Simulation summary

[HSE06] SrZn2P2(100) [I4/mmm], t_film = 11.7 Å: γ_surf = 0.9 J/m²
[LDA] ReSeTe(110) [F-43m], t_film = 9.0 Å (remark: doubtful: it includes the strain energy of another functional's geometry): γ_surf = 1.3 J/m²
[PET-OMAD-S (machine-learned potential)] YRuSi(100) [P4/nmm], t_film = 10.4 Å: γ_surf = 1.7 J/m²
[AM05] CoNiTe4 [C2/m], (010) surface, 7.7 Å film (remark: doubtful: it includes the strain energy of another functional's geometry): γ_surf = 0.8 J/m²
[PET-OMat-S (machine-learned potential)] ZrNiGe [P63mc], (11-20) surface, 8.1 Å film: γ_surf = 1.9 J/m²
[PBEsol] MnFeGa(110) [I4mm], t_film = 5.5 Å (remark: doubtful: the cells may be in different spin or electronic states, so their differences needn't come from the stated change): γ_surf = 2.4 J/m²
[SCAN+rVV10] Ni3Au2CuSn6 [P-31m], (11-20) surface, 10.6 Å film (remark: doubtful: it includes the strain energy of another functional's geometry): γ_surf = 1.2 J/m²
[r2SCAN] Zr2IrP(010) [P21/m], t_film = 7.6 Å: γ_surf = 1.9 J/m²